Formula	Method	Remark	Result
F-43m CdS(110)/Fm-3m KI(110) junction	r2SCAN+rVV10	-	work of separation 0.354 J/m^2; shortest interfacial contact distance 2.99 Å; interface dipole potential 1.48 eV
P31c Ge<sub>3</sub>N<sub>4</sub>(10-10)/Pm-3m KMgF<sub>3</sub>(100) junction	r2SCAN+rVV10	-	work of separation 0.890 J/m^2; shortest interfacial contact distance 1.83 Å; interface dipole potential 0.858 eV
Cmcm CaPtO3(010) on P42/mnm MgF2(100)	r2SCAN+rVV10	-	work of separation 1.28 J/m^2; shortest interfacial contact distance 1.95 Å; interface dipole potential -2.76 eV
P63/mmc Mg(0001) on Im-3m W(100), fit 4	r2SCAN+rVV10	-	work of separation 3.18 J/m^2; shortest interfacial contact distance 2.74 Å; CPD -0.353 eV
Fm-3m SnTe(100)/I4/mmm CaO<sub>2</sub>(001) junction	r2SCAN+rVV10	-	work of separation 0.525 J/m^2; shortest interfacial contact distance 1.92 Å; interface dipole potential -1.18 eV
P4<sub>2</sub>/mnm GeO<sub>2</sub>(110)/P4<sub>2</sub>/mnm TiO<sub>2</sub>(110) junction, fit 2	r2SCAN+rVV10	-	work of separation 2.39 J/m^2; shortest interfacial contact distance 1.90 Å; interface dipole potential 0.959 eV
Fm-3m LiF(100)/P6<sub>3</sub>mc CdS(10-10) junction	r2SCAN+rVV10	-	work of separation 0.255 J/m^2; shortest interfacial contact distance 2.43 Å; interface dipole potential -1.09 eV
I4<sub>1</sub>/amd Sn(101)/Fd-3m LaNi<sub>2</sub>(110) junction	r2SCAN+rVV10	-	work of separation 2.39 J/m^2; shortest interfacial contact distance 2.52 Å; CPD 1.71 eV
P4<sub>2</sub>/mnm GeO<sub>2</sub>(110)/R3m BaTiO<sub>3</sub>(11-20) junction	r2SCAN+rVV10	-	work of separation 0.724 J/m^2; shortest interfacial contact distance 1.77 Å; interface dipole potential 1.88 eV
F-43m BAs(110)/F-43m InAs(110) junction	r2SCAN+rVV10	-	work of separation 0.978 J/m^2; shortest interfacial contact distance 2.09 Å; interface dipole potential 0.416 eV
P2<sub>1</sub>/c Pt<sub>5</sub>Se<sub>4</sub>(001)/I-42d ZnSnP<sub>2</sub>(110) junction	r2SCAN+rVV10	this method failed a lab check: work of separation	work of separation 0.990 J/m^2
Fm-3m Ni(111)/P-3m1 Co<sub>2</sub>AlSi<sub>2</sub>(0001) junction	r2SCAN+rVV10	-	work of separation 4.04 J/m^2; shortest interfacial contact distance 2.13 Å; CPD -0.311 eV
Fd-3m MgRh<sub>2</sub>O<sub>4</sub>(100)/Fm-3m MgSe(100) junction	r2SCAN+rVV10	-	work of separation 2.15 J/m^2; shortest interfacial contact distance 1.95 Å; interface dipole potential 1.37 eV
P6<sub>3</sub>/mmc TiSe(10-10)/Pm-3m ScPt<sub>3</sub>(110) junction	r2SCAN+rVV10	-	work of separation 2.66 J/m^2; shortest interfacial contact distance 2.41 Å; CPD -0.875 eV
Pnma Ni2Si(001) on Fm-3m ZrO2(110), fit 2	r2SCAN+rVV10	this method failed a lab check: work of separation	work of separation 1.60 J/m^2
R32 Ni<sub>3</sub>Se<sub>2</sub>(10-11)/Fm-3m Cu(111) junction, fit 4	r2SCAN+rVV10	-	work of separation 1.74 J/m^2; shortest interfacial contact distance 2.35 Å; CPD -0.261 eV
Pm-3m VTc(110)/Fm-3m Cu(100) junction, fit 4	r2SCAN+rVV10	-	work of separation 4.40 J/m^2; shortest interfacial contact distance 2.53 Å; CPD 0.290 eV
I-42d ZnSnP<sub>2</sub>(110)/Fd-3m Si(110) junction	r2SCAN+rVV10	-	work of separation 2.70 J/m^2; shortest interfacial contact distance 2.26 Å; interface dipole potential -0.192 eV
Pm-3m NdCd(111) on P-3m1 PtS2(0001)	r2SCAN+rVV10	this method failed a lab check: work of separation	work of separation 1.69 J/m^2
P6<sub>3</sub>/mmc BN(0001)/I4/mmm Ba<sub>2</sub>SnO<sub>4</sub>(001) junction	r2SCAN+rVV10	-	work of separation 0.408 J/m^2; shortest interfacial contact distance 2.99 Å; interface dipole potential 0.00134 eV
C2/m In<sub>2</sub>Si<sub>2</sub>O<sub>7</sub>(110)/P6<sub>3</sub>/mmc BN(0001) junction	r2SCAN+rVV10	-	work of separation 0.333 J/m^2; shortest interfacial contact distance 2.95 Å; interface dipole potential 0.260 eV
Fm-3m ThN(100)/P4/mmm FeNi(001) junction	r2SCAN+rVV10	-	work of separation 2.94 J/m^2; shortest interfacial contact distance 2.74 Å; CPD -1.87 eV
Pm-3m Ti<sub>3</sub>AlN(100)/P-3m1 BaMg<sub>2</sub>Bi<sub>2</sub>(0001) junction	r2SCAN+rVV10	this method failed a lab check: work of separation	work of separation 1.41 J/m^2
Ru(0001) on Zr-terminated CaZrO<sub>3</sub>(010)	r2SCAN+rVV10	this method failed a lab check: a work of adhesion's change between two substrates	work of separation 1.67 J/m^2; effective work of adhesion min(W<sub>sep</sub>, 2γ_metal) 1.67 J/m^2; Young's contact angle 119 deg
Cmc2<sub>1</sub> WP<sub>2</sub>(021)/P4<sub>2</sub>/mnm MgH<sub>2</sub>(110) junction	r2SCAN+rVV10	this method failed a lab check: work of separation	work of separation 0.762 J/m^2
Fd-3m LaRh2(111) on P63/mmc Hf(0001)	r2SCAN+rVV10	-	work of separation 3.35 J/m^2; shortest interfacial contact distance 2.64 Å; CPD -1.58 eV
R-3m NaScO2(10-14) on I4/mmm Ba2ZrS4(001)	r2SCAN+rVV10	-	work of separation 0.505 J/m^2; shortest interfacial contact distance 2.62 Å; interface dipole potential -0.212 eV
P3121 Te(10-10) on Fm-3m BaO(100)	r2SCAN+rVV10	-	work of separation 0.437 J/m^2; shortest interfacial contact distance 2.03 Å; interface dipole potential 1.47 eV
Fm-3m LaSe(100)/P-3m1 Pr<sub>2</sub>O<sub>2</sub>S(01-11) junction	r2SCAN+rVV10	this method failed a lab check: work of separation	work of separation 0.701 J/m^2
R-3 ZnPdF6(01-12) on R-3c RhF3(01-12)	r2SCAN+rVV10	-	work of separation 1.73 J/m^2; shortest interfacial contact distance 1.97 Å; interface dipole potential -0.169 eV
P4/mbm RbAlF<sub>4</sub>(001)/P6<sub>3</sub>mc ZnO(10-10) junction	r2SCAN+rVV10	-	work of separation 0.291 J/m^2; shortest interfacial contact distance 2.80 Å; interface dipole potential -0.758 eV
P-3m1 Nd<sub>2</sub>O<sub>2</sub>Se(01-11)/Pnma Ca<sub>2</sub>Sn(001) junction	r2SCAN+rVV10	-	work of separation 0.765 J/m^2; shortest interfacial contact distance 2.21 Å; interface dipole potential 0.265 eV